Calculated properties

crystal & system & functional & remark & result \\
\hline
InGaZnO4 in the amorphous phase & O atom (bonded to 1 In, 1 Ga and 1 Zn; 2.98 Å from the defect) at an O vacancy holding one H (charge +1; as H on metal; the missing O was bonded to 1 In, 1 Ga and 1 Zn; nearest metals Zn at 2.0 Å, Ga at 2.0 Å, In at 2.5 Å, Ga at 2.7 Å and Ga at 3.1 Å) & r²SCAN & such values missed their lab check; a learned potential made the glass & quadrupole coupling C_Q of ¹⁷O -3.73 MHz; field-gradient asymmetry η 0.86 \\
amorphous In-Ga-Zn oxide (In:Ga:Zn = 2:1:1) & O atom (bonded to 2 In, 1 Ga and 1 Zn at 1.87 to 2.54 Å), defect-free, quenched sample 3 & HSE06 on r²SCAN geometries & such values missed their lab check; a learned potential made the glass & quadrupole coupling C_Q of ¹⁷O 3.52 MHz \\
amorphous In-Ga oxide (In:Ga = 3:1) & O atom (bonded to 3 In at 2.02 to 2.08 Å), defect-free, quenched sample 1 & r²SCAN & such values missed their lab check; a learned potential made the glass & quadrupole coupling C_Q of ¹⁷O 5.36 MHz; field-gradient asymmetry η 0.18 \\
In-Ga-O in the amorphous phase (In:Ga at. ratio 1:1) & O atom (bonded to 3 In and 1 Ga; 3.36 Å from the defect) at an O vacancy (charge +2; the missing O was bonded to 2 In and 1 Ga; nearest metals In at 2.2 Å, In at 2.2 Å, Ga at 2.3 Å, Ga at 3.5 Å and Ga at 3.5 Å) & HSE06 on r²SCAN geometries & such values missed their lab check; a learned potential made the glass & quadrupole coupling C_Q of ¹⁷O 3.16 MHz \\
amorphous In-Ga-Zn-O (In:Ga:Zn = 3:2:1) & O atom (bonded to 3 In at 2.02 to 2.26 Å), defect-free, melt-quenched sample 2 & LAK on r²SCAN geometries & such values missed their lab check; a learned potential made the glass & quadrupole coupling C_Q of ¹⁷O 3.90 MHz \\
Ga-Zn-O in the amorphous phase (Ga:Zn at. ratio 2:1) & O atom (bonded to 2 Ga and 2 Zn; 3.87 Å from the defect) at an O vacancy holding one H (charge +1; as H on metal; the missing O was bonded to 3 Ga; nearest metals Ga at 1.8 Å, Ga at 2.0 Å, Ga at 2.3 Å, Zn at 3.2 Å and Ga at 3.3 Å) & LAK on r²SCAN geometries & such values missed their lab check; a learned potential made the glass; the sign means little, as η is near 1 & quadrupole coupling C_Q of ¹⁷O -2.23 MHz \\
amorphous In-Ga-Zn-O (In:Ga:Zn = 5:1:6) & O atom (bonded to 2 In and 1 Zn; 2.82 Å from the defect) at an O vacancy holding two H (charge 0; as two H on metals; the missing O was bonded to 3 In; nearest metals In at 2.0 Å, In at 2.4 Å, In at 2.5 Å, In at 2.6 Å and In at 3.1 Å) & HSE06 on r²SCAN geometries & such values missed their lab check; a learned potential made the glass; includes a lasting rearrangement of the glass & quadrupole coupling C_Q of ¹⁷O 5.49 MHz \\
Ga-Zn-O in the amorphous phase (Ga:Zn at. ratio 5:1) & O atom (bonded to 3 Ga; 1.99 Å from the defect) at interstitial H (charge -1; as a hydroxyl; nearest metals Ga at 2.3 Å, Ga at 2.4 Å, Ga at 2.4 Å, Ga at 2.9 Å and Ga at 3.0 Å) & HSE06 on r²SCAN geometries & such values missed their lab check; a learned potential made the glass; metals trap two of the electrons, and in HSE06 such forms are almost never as stable as charge +1 & quadrupole coupling C_Q of ¹⁷O 5.52 MHz \\
amorphous In-Ga-Zn-O (In:Ga:Zn = 4:2:3) & O atom (bonded to 3 In and 1 Ga; to 2 In and 1 Ga without the defect; 2.97 Å from the defect) at interstitial H (charge +1; as a hydroxyl; nearest metals Zn at 2.4 Å, In at 2.5 Å, Zn at 2.6 Å, In at 2.7 Å and Ga at 3.0 Å) & LAK on r²SCAN geometries & such values missed their lab check; a learned potential made the glass & quadrupole coupling C_Q of ¹⁷O -1.92 MHz \\
amorphous In-Ga-Zn-O (In:Ga:Zn = 2:2:1) & O atom (bonded to 3 In and 1 Ga; 3.75 Å from the defect) at interstitial H (charge +1; as a hydroxyl; nearest metals Ga at 2.4 Å, Zn at 2.6 Å, In at 2.7 Å, Ga at 2.8 Å and In at 2.9 Å) & r²SCAN & such values missed their lab check; a learned potential made the glass & quadrupole coupling C_Q of ¹⁷O -2.05 MHz; field-gradient asymmetry η 0.79 \\
In-Zn-O in the amorphous phase (In:Zn at. ratio 1:3) & O atom (bonded to 2 In and 2 Zn; 3.28 Å from the defect) at an O vacancy (charge +2; the missing O was bonded to 3 In and 1 Zn; nearest metals Zn at 1.7 Å, In at 2.6 Å, In at 2.7 Å, In at 2.8 Å and Zn at 3.2 Å) & r²SCAN & such values missed their lab check; a learned potential made the glass; includes a lasting rearrangement of the glass; the sign means little, as η is near 1 & quadrupole coupling C_Q of ¹⁷O -2.24 MHz; field-gradient asymmetry η 0.98 \\
Ga2O3 in the amorphous phase & O atom (bonded to 3 Ga; 3.42 Å from the defect) at an O vacancy holding one H (charge -1; as H on metal; the missing O was bonded to 3 Ga; nearest metals Ga at 1.1 Å, Ga at 1.6 Å, Ga at 2.5 Å, Ga at 3.1 Å and Ga at 3.4 Å) & HSE06 on r²SCAN geometries & such values missed their lab check; a learned potential made the glass; metals trap two of the electrons, and in HSE06 such forms are almost never as stable as charge +1 & quadrupole coupling C_Q of ¹⁷O 6.14 MHz \\